DFT results

Calculations on Sr6ZrO8 in Fm-3m, No. 225 with r²SCAN yield a K0 of 93 GPa.

With r²SCAN, we obtain for ScNbRu2 in Fm-3m, No. 225 a K0 of 208 GPa.

Calculations on Tb4Se5 in I4/m, No. 87 with r²SCAN yield a K0 of 67 GPa.

Calculations on Zr2BeAs in P21/m, No. 11 with r²SCAN yield a K0 of 139 GPa.

With r²SCAN, we obtain for Co3Al2Si in P4/mmm, No. 123 a K0 of 206 GPa.

With r²SCAN, we obtain for Ti4TaOs in P3m1, No. 156 a K0 of 164 GPa.

With r²SCAN, we obtain for ScAu4In in C2/m a K0 of 116 GPa.

Calculations on SrLaBi in I4/mmm, No. 139 with r2SCAN+rVV10 yield a K0 of 36 GPa.